Calculated properties

- monoclinic zirconium oxide, Ti(Zr)-F(i) pair, charge -1, atom: O with 3 Zr at 2.10 to 2.20 Å and 1 Ti at 2.56 Å, 2.6 Å from the defect: r²SCAN QTAIM atomic charge of O in the ground state -1.32 e, shift in the QTAIM atomic charge of O from its value in the defect-free crystal 0.04 e
- glassy ZrSiO4, one Kr atom, at one cell's bottleneck, in a ring of 2 Zr, 4 Si and 6 O atoms, centred 1.66 Å from the nearest atom of the undisturbed glass, closest contact Kr to O 2.57 Å, at the transition state: r2SCAN+rVV10 (remark: a learned potential made the glass; bonds of the glass change) Bader charge on Kr 0.01 e, largest shift in position of a host atom 1.17 Å, glass deformation energy E_def 2.46 eV
- Si dangling orbital (•Si≡Ge2Si) in the near-interface region of HfO2/SiO2 on (001)-oriented Si0.75Ge0.25 strained to the Si lattice, 0.6 Å into the Si0.75Ge0.25 from interface 4, the lower (001) face of Si0.75Ge0.25 against SiO2, total charge -1, reaction: Si-H → bare Si + H in a nearby bond: HSE (remark: one path at one site in one model; the bonds that change differ from those named; this method missed its lab check) barrier height for the reverse reaction 0.49 eV
- rock-salt magnesia, Ti(Mg)-H(i) pair, in its lowest form at each charge: HSE (remark: the supercell may bias an open shell's anisotropy; not checked against measurements) (0/-1) charge transition level above the VBM at -1.5% hydrostatic volume change 5.653 eV, (0/-1) charge transition level above the VBM at +1.5% hydrostatic volume change 5.501 eV, defect level (0/-1) above Ev with -2% biaxial strain in the (001) plane, in the energetically preferred orientation 5.679 eV, defect level (0/-1) above Ev with +2% biaxial strain in the (001) plane, in the energetically preferred orientation 5.417 eV, CTL (0/-1) from the valence band edge at -1% strain, [110] uniaxial loading, most favourable orientation 5.580 eV, CTL (0/-1) from the valence band edge at +1% strain, [110] uniaxial loading, most favourable orientation 5.509 eV
- the aqueous conversion of [Hg(C2H3O2)2(H2O)2] (distorted seesaw, singlet, ligand bound by 2 carboxyl O) to [Hg(C2H3O2)2] (linear, singlet, ligand bound by 2 carboxyl O), balanced by liquid water; ligand, in any protonation state: acetate: ωB97M-V/SMD//B3LYP-D4 with no outer waters (remark: not checked against measurements) standard Gibbs energy change (ΔG°, 25 °C) -9.9 kJ mol⁻¹
- bare Ir(100) following nitrogen adsorption, 6.8 × 10¹⁴ cm⁻² N added, reaction 1/2 N2(g) → N(surface), 1.18 nm² cell: r2SCAN+rVV10 (remark: this method missed its lab check) coverage-averaged reaction energy, 0 → this coverage -0.27 eV, interval-averaged reaction energy (coverage from 3.4/nm² to the current coverage) -0.16 eV
- reaction Ni(CH3NC(CH3)NCH2)* → Ni* + CH3NC(CH3)NCH2* on Ni/Si-terminated NiSi(010) (axes b < a < c): r2SCAN+rVV10//rev-vdW-DF2 (remark: the same calculation in rev-vdW-DF2 missed its lab check; the barrier may be far too high, as the top wasn't joined to the reactant; no saddle, as the path falls straight to the products) peak energy of the proposed reaction pathway with respect to the adsorbed reactant 0.40 eV
- zinc-blende gallium(III) arsenide [F-43m, #216], Si(As)-Si(As) pair, charge -1, spin 1/2, about C2v symmetry, nucleus: As with 4 Ga at 2.45 to 2.46 Å, 8.05 Å from the atom with the most spin, mean of 2 alike: PBEsol on HSE06 geometries (remark: probably depends on the cell's size; the isotropic part lacks core polarization; in a test radical the isotropic part was over 25% off the all-electron value) isotropic part of the ⁷⁵As hyperfine interaction 1.46 MHz, ⁷⁵As anisotropic hyperfine constant b (A∥ = a + 2b) 7.99 MHz
- fluorinated α-phase Al2O3(0001) with 10.2 F per square nanometre, ligand transfer F* + HCl → Cl* + HF, which hands Cl to a top Al atom (originally bonded to 2 O and 2 F), 1.37 nm² cell: HSE06-D3(BJ)//r2SCAN+rVV10 (remark: r2SCAN+rVV10 missed its lab check on barriers; a more strongly bound state lies off this path; no saddle was found; the starting site has a lower form) overall barrier height with desorption, max(Ej − Ei) for state j after state i 0.47 eV
- 4H-silicon carbide, Si(C)-Ti(Si) pair, 4H polytype, charge +1, spin 1/2, on the quasi-cubic site of C and the quasi-cubic site of Si, about C3v symmetry, nucleus: C with 4 Si at 1.88 to 1.89 Å, 3.31 Å from the atom with the most spin, mean of 3 alike: HSE smallest-magnitude principal component of the carbon-13 HFC tensor 4.93 MHz, middle principal component of the carbon-13 HFC tensor (ordered by magnitude) 5.16 MHz, principal ¹³C hyperfine coupling constant of largest magnitude 13.5 MHz, core-polarization contribution to the ¹³C isotropic hyperfine coupling constant -2.92 MHz
- TaSi2 (tantalum disilicide) [P6_222, #180], Be interstitial migration: r²SCAN Be magnetic moment at the saddle point 0 μ_B, transition-state relaxation volume 10.9 Å³, minimum Be-Si distance at the transition state 2.03 Å, minimum Be-Ta distance at the transition state 2.37 Å
- cubic Y2O3 [Ia-3], Sb on Y's site, on the Y site with 6 O neighbours at a mean 2.28 Å, net spin 0 μB at charge 0 and 1 μB at charge -1, in a metastable form at charge -1: DD-r2SCAN + one-dimensional multiphonon theory with HSE06 coupling (remark: one charge is never the lowest (negative U); the carrier changes its orbital on the way; from an extrapolated curve; other routes probably dominate; such values missed their lab check badly, and real capture can be far faster) electron capture cross section by direct multiphonon emission at 300 K for the defect in charge state 0 3.7e-18 cm²
- O on C's site near the interface of SiO2 on the polar faces of 4H-SiC, 3.6 Å into the 4H-SiC from interface 2, the C face, (000-1), of 4H-SiC against SiO2, at a site bonded to 4 Si: TASK (remark: one site in one model; shallow levels aren't counted) stable charge state at the VBM of 4H-SiC 2 e, stable charge state at the CBM of 4H-SiC 0.00 e
- the gas-phase ligand exchange MoHCp(CO)3 + SiH2Cl2 → MoCpCl(CO)3 + SiH3Cl: ωB97M-V//ωB97X-D3(BJ) (remark: not checked against measurements; part of the path wasn't followed, so the barrier may be higher) enthalpic barrier at 298 K from infinitely separated reactants along the singlet reaction path 149.6 kJ mol⁻¹
- shorted metal-ferroelectric-metal structure of Pca2_1 Hf0.5Zr0.5O2(001) with Ti-terminated TiN(111) as top and bottom electrodes, 8 cation planes thick, ordered alloy, rock-salt TiN strained to fit the film, abrupt single-domain model, polarization counted from cubic fluorite, with 1/2 O added and 1/2 H added for each outermost cation at its top interface, polarized toward the top interface: r2SCAN+rVV10 (remark: not checked against measurements) fraction of the bulk out-of-plane polarization retained at the center of the film 101 %
- wurtzite gallium(III) nitride, Mn(Ga)-Sc(Ga) pair, charge 0, spin 2, about Cs symmetry, nucleus: Mn with 4 N at 1.92 to 2.04 Å, part of the defect and with the most spin: HSE (remark: transition-metal guests' couplings missed their lab check; the orbital term is left out, and may be large) ⁵⁵Mn principal hyperfine coupling constant of smallest magnitude -54.6 MHz, ⁵⁵Mn principal HFCC Aii (intermediate in magnitude) -110 MHz, strongest principal component of the manganese-55 hyperfine interaction -130 MHz, contact hyperfine coupling of manganese-55 arising from core spin polarization -234 MHz
- a-InGaZnO (In:Ga:Zn = 1:1:2), Ga atom (bonded to 4 O; 3.39 Å from the defect) at interstitial H (charge +1; as a hydroxyl; nearest metals Zn at 2.4 Å, Zn at 2.6 Å, Ga at 2.6 Å, In at 2.8 Å and Ga at 2.8 Å): r²SCAN (remark: such values missed their lab check; a learned potential made the glass) ⁷¹Ga quadrupole coupling constant (C_Q) -9.5 MHz, EFG asymmetry parameter η 0.34
- reaction Ru(EtCp)(dmpd)* → Ru(EtCp)* + dmpd* on Ru(0001) precovered with 7.5 CO per nm², 1.59 nm² cell, dmpd: 2,4-dimethylpentadienyl: optB88-vdW//rev-vdW-DF2 (remark: the same calculation in rev-vdW-DF2 missed its lab check on clean surfaces' barriers; the barrier may be too high, as the path starts above the reactants' lowest state; DFT didn't follow the whole path) forward barrier Ea,fwd, referenced to the adsorbed reactant 1.86 eV
- thermal ALD of CuAl on Al/Cu-terminated η2-CuAl(001) (axes b < c < a) from [Cu(Me-amd)]2, then Al(N(CH3)2)3, then H2, doses: 10 Pa for 2 s then 100 Pa for 10 s then 100 Pa for 10 s, with 5 s purges, Me-amd: N,N'-dimethylacetamidinate: a mean-field microkinetic model on r2SCAN+rVV10//rev-vdW-DF2 (worse than guessing on published processes) (remark: this model missed its lab check; growth from the precursor alone may be false; the precursor already loosens a ligand as it lands; the model has no sink for the precursor's carbon, so any that stays limits growth; self-limited growth, off the film's composition, with solid AlN favoured) net Al deposition per ALD cycle at 100 °C 0.00 atoms/nm², net Cu deposition per ALD cycle at 100 °C 2.1 atoms/nm²
- bare (111)-oriented silver surface, ordered monolayer of the sulfonic acid C18H38O3S (R-SO3H → RSO3* + ½ H2, R = octadecyl), 4.63 molecules per nm², 1 per cell: optB88-vdW on rev-vdW-DF2 geometries (remark: not checked against measurements; noisy by about 0.05 eV) work function of the bare surface 4.78 eV
- VAl3 (vanadium trialuminide) [I4/mmm, #139], D022 structure, in shear on (001) along [010], other stresses relaxed: r²SCAN interatomic distance of the most elongated V-Al neighbor pair at 0% applied shear strain 2.782 Å, interatomic distance of the most elongated V-Al neighbor pair at 1.4% applied shear strain 2.804 Å, interatomic distance of the most elongated V-Al neighbor pair at 3.5% applied shear strain 2.840 Å, interatomic distance of the most elongated V-Al neighbor pair at 7% applied shear strain 2.904 Å, interatomic distance of the most elongated V-Al neighbor pair at 10.5% applied shear strain 2.975 Å, interatomic distance of the most elongated V-Al neighbor pair at 14% applied shear strain 3.052 Å
- subsurface interstitial F under the Si-terminated hexagonal MoSi2(10-11) surface, the most weakly bound atom of an adsorbed layer of 5.6 F atoms/nm² (4 per cell), with the others left on the surface, most stable site up to 2.15 Å deep: RPBE on rescaled rev-vdW-DF2 geometries (remark: the same calculation in rev-vdW-DF2 missed its lab check on pure metals; metastable, as a structure with a displaced host atom lies lower) energy relative to the adsorbed state F* 5.02 eV
- perovskite BiScO3, stress-free, space group R3c, pseudocubic axes a ≤ b ≤ c: r2SCAN+rVV10 (remark: this method missed its lab check; the cell is polar, so this may be a frozen ferroelectric's response) proportion of the ionic dielectric response along a arising from the soft phonon 0.30, proportion of the ionic dielectric response along b arising from the soft phonon 0.30
- zinc-blende boron nitride, O(N)-S(N) pair, charge 0, atom: B with 2 N at 1.51 Å, 1 B at 1.68 Å and 1 S at 1.92 Å, 1.9 Å from the defect: PBEsol ΔSCF on r2SCAN geometries (remark: such values missed their lab check, which had only other elements) B 1s XPS chemical shift relative to the defect-free host -1.69 eV